Computed values

crystal & space group & case & functional & remark & isotropic component of the aluminum-27 hyperfine interaction [MHz] & ²⁷Al anisotropic hyperfine constant b (A∥ = a + 2b) [MHz] \\
\hline
wurtzite AlN & P63mc & B on Al's site next to Zr on Al's site, charge -1, spin 1, about Cs symmetry, nucleus: Al with 4 N at 1.83 to 1.92 Å, 3.45 Å from the atom with the most spin, mean of 2 alike & PBEsol on HSE06 geometries & sensitive to the k-mesh; the isotropic part lacks core polarization & 12.2 & 0.57 \\
theta-alumina & C2/m & Si_{Al}–N_{O} pair, charge +1, spin 1/2, on the Al site with 4 O at a mean 1.77 Å and the O site with 3 Al at a mean 1.79 Å, about C1 symmetry, nucleus: Al with 3 O at 1.74 to 1.78 Å and 1 N at 1.86 Å, 1.86 Å from the atom with the most spin & HSE06 & the isotropic part lacks core polarization & -29.7 & -0.56 \\